GeLu2TiO6 (space group R3) was studied in MACE-MPA-0 (machine-learned potential), where its elastic stiffness coefficient c44 equals 63.32 GPa and its highest zone-center phonon frequency of the computed cell equals 644.3 1/cm.
Within r²SCAN, the (100) surface of Ti2PtNiSi2 (titanium platinum nickel silicide) (space group Pmn2_1) (slab thickness = 7.4 Å) is found to have a surface energy of 2.6 J/m².
Within r²SCAN, Cs2AgInCl2F4 (space group I4/mmm) is found to have a formation enthalpy of -2.3 eV atom⁻¹.
In the lab, In2O3 (bixbyite, Ia-3) shows a formation enthalpy of -926 kJ/mol, or -1.92 eV/atom. In2O3 (indium oxide) (space group Pbcn) was studied in PBE+D3(BJ) (remark: doubtful: it includes the strain energy of another functional's geometry), where its formation enthalpy equals -1.6 eV atom⁻¹.
ordered Hf0.25Zr0.5Ti0.25O2 (space group P2) was studied in r²SCAN, where its a-axis lattice constant equals 5.578 angstrom, its b equals 5.587 angstrom and its cell length c equals 5.899 angstrom.
Co substituting for Si (site 1 of 3) in SiGe (space group P3m1) (1 in 12) was studied in LDA (remark: doubtful: the moment doesn't fit the electron count, so bands are partly filled on this k-mesh), where its total magnetic moment per cell equals 0.777 μB and its largest local spin magnetic moment μ_spin equals 0.551 μB.
CdPbSSe(11-20) surface (space group R3m) (slab thickness = 8.1 Å) was studied in PBE, where its CBM depth below vacuum equals 3.4 eV.
The (110) surface of Fe3Al (space group Fm-3m) (6.0 Å film) was studied in LDA, where its density of states N(E) averaged over approximately E_F ± 0.2 eV equals 1.045 states/eV per atom, its spin polarisation of the electronic states near the Fermi level equals -45.31 % and its largest local spin magnetic moment μ_spin equals 2.390 μB.